Q: What does r2SCAN give for HfNi2Si2 (I4/mmm)?
A: The crystal density is 8.76 g/cc, the signed distance to the hull of all other phases (positive above) is -8 meV per atom, the E_coh is 5.78 eV per atom and the DOS at the Fermi level is 0.47 per eV per atom.

Q: What does r²SCAN+rVV10 give for SnAs₂ (Pa-3, cubic)?
A: The crystal density is 6.23 g/cc, the signed distance to the hull of all other phases (positive above) is 24 meV per atom, the E_coh is 3.23 eV per atom and the DOS at the Fermi level is 0.29 per eV per atom.

Q: What does LDA give for InNi₃Zr₃Sb₂ (Imm2, orthorhombic)?
A: The crystal density is 8.24 g/cc, the signed distance to the hull of all other phases (positive above) is -11 meV per atom and the DOS at the Fermi level is 0.32 per eV per atom.

Task: estimate the r2SCAN result for VBeKO₄ (I-4, tetragonal).
Answer: crystal density 2.59 g/cc, signed distance to the hull of all other phases (positive above) -8 meV per atom and E_coh 5.63 eV per atom

Task: estimate the r²SCAN+U result for Mo₂TaO₆ (P4₂nm, tetragonal).
Answer: crystal density 7.30 g/cc and signed distance to the hull of all other phases (positive above) 16 meV per atom

Q: What does r2SCAN give for LuYAl2O6 (Pmn21)?
A: The crystal density is 6.84 g/cc, the signed distance to the hull of all other phases (positive above) is 10 meV per atom and the E_coh is 6.89 eV per atom.

Q: What does PBEsol give for GaCo₃Ta₂ (P6₃/mmc, hexagonal)?
A: The crystal density is 13.19 g/cc, the signed distance to the hull of all other phases (positive above) is 14 meV per atom and the DOS at the Fermi level is 1.19 per eV per atom.

Task: estimate the r²SCAN+rVV10 result for Ba2SrIn2Se6 (C2/m).
Answer: crystal density 5.00 g/cc, signed distance to the hull of all other phases (positive above) 94 meV per atom and E_coh 4.11 eV per atom

Q: What does r2SCAN give for disodium cyanamide (C2/m, monoclinic)?
A: The crystal density is 2.24 g/cc, the signed distance to the hull of all other phases (positive above) is -161 meV per atom and the E_coh is 4.45 eV per atom.

Q: What does r²SCAN+rVV10 give for Ag₂Rb₁₃P₅ (P-3m1, trigonal)?
A: The crystal density is 3.66 g/cc, the signed distance to the hull of all other phases (positive above) is 4 meV per atom and the E_coh is 2.09 eV per atom.

Task: estimate the r²SCAN+rVV10 result for CdNa₂Se₂ (Ibam, orthorhombic).
Answer: crystal density 4.12 g/cc, signed distance to the hull of all other phases (positive above) 39 meV per atom and E_coh 2.84 eV per atom

Task: estimate the r2SCAN result for Sc₂Au₃LuO₆ (P6₃/mcm, hexagonal).
Answer: crystal density 9.13 g/cc and E_coh 5.70 eV per atom

Q: What does r²SCAN+rVV10 give for HfBaAs₂ (R-3m, rhombohedral)?
A: The crystal density is 7.36 g/cc, the signed distance to the hull of all other phases (positive above) is -30 meV per atom, the E_coh is 5.05 eV per atom and the DOS at the Fermi level is 0.12 per eV per atom.

Task: estimate the r²SCAN+rVV10 result for vanadium antimonate (P2₁/c, monoclinic).
Answer: crystal density 4.35 g/cc, signed distance to the hull of all other phases (positive above) 44 meV per atom and E_coh 5.29 eV per atom
As measured, VSbO4 (P42/mnm) has a density of 5980 kg/m³.

Q: What does r2SCAN give for Pt₃LaP (P4/nmm, tetragonal)?
A: The crystal density is 13.58 g/cc, the signed distance to the hull of all other phases (positive above) is -9 meV per atom, the E_coh is 6.02 eV per atom and the DOS at the Fermi level is 0.37 per eV per atom.

Task: estimate the r2SCAN result for LaCaN₃ (Cmcm, orthorhombic).
Answer: crystal density 4.73 g/cc, signed distance to the hull of all other phases (positive above) 29 meV per atom, E_coh 5.05 eV per atom and DOS at the Fermi level 0.06 per eV per atom